{"formula": "alpha-cristobalite-like CO2", "sg": "P41212", "case": "(001) surface, 4.2 Å film", "xc": "B3LYP", "theoretical band gap [eV]": 7.6}